Calculated properties

Calculations on an O atom (bonded to 1 In, 1 Ga and 1 Zn; 2.85 Å from the defect) at an O vacancy holding two H (charge +2; as one H on metal and a hydroxyl; the missing O was bonded to 1 In, 1 Ga and 1 Zn; nearest metals In at 2.0 Å, Ga at 2.0 Å, Zn at 2.5 Å, Zn at 2.9 Å and Ga at 2.9 Å) in amorphous InGaZnO4 quenched at 3 K/ps with r2SCAN (remark: such values missed their lab check; a learned potential made the glass) yield a ¹⁷O C_Q of 5.29 MHz and a quadrupolar asymmetry parameter ηQ of 0.38.